DFT results

* aluminum gallium arsenide AlGa5As6 (Cm), (010)-oriented surface, film thickness 18.3 Å: DFT (r2SCAN) computed lowest direct bandgap 1.211 eV
* Al5Ga3Te4Se4, neutral Al-on-Ga antisite defect (next to 1 Al and 3 Se) in a sheet, relative to the pure elements, supercell of 32 atoms: DFT (PBE) (remark: doubtful: it includes the strain energy of another functional's geometry) formation energy -0.15 eV
* Ta3Ge5Si (C2): DFT (PBE) V/N 16.1 A^3/atom
* tantalum tin selenide TaSn3Se8 (P2/m): LAK average DOS within approximately ±0.4 eV of the Fermi level 0.180 states/eV per atom
* AlGaNP (Pmn21): HSEsol (remark: doubtful: the step to a band edge, which was taken from another method's bands, may not hold here) computed energy gap 0.00 eV
* GaB5As6 (Cm): PET-OMat-S (machine-learned potential) E_f 0.06 eV atom⁻¹
* Ag-Cu-Al compound Ag2CuAl9 (P4/mmm): DFT (r2SCAN) (remark: doubtful) average DOS within approximately ±0.4 eV of the Fermi level 0.366 states/eV per atom
* W2GeSi3 (Amm2): PET-OMat-S (machine-learned potential) V/N 14.1 A^3/atom
* NaHF2 (I4/mcm): DFT (r2SCAN) lattice parameter a 5.130 Å, c-axis lattice parameter 5.705 Å
* BeZn3S3Se (R3m): DFT-LDA (remark: doubtful: it includes the strain energy of another functional's geometry) E_f -0.81 eV atom⁻¹
* Ni-Fe compound NiFe (C2/m): DFT (r2SCAN) magnetic moment 1.77 μB per atom; vs experimental value: Fe0.5Ni0.5 (alloy, Fm-3m): saturation moment per atom 1.56 μB (single crystal, 300 K, disordered, volume magnetization)
* In-Bi compound In2Bi (P-6m2): DFT (PBEsol) lattice parameter a 5.473 Å, c-axis lattice parameter 3.214 Å, density ρ 8.734 g/cm3, mean nearest-neighbour distance 3.178 Å, shortest interatomic distance 3.160 Å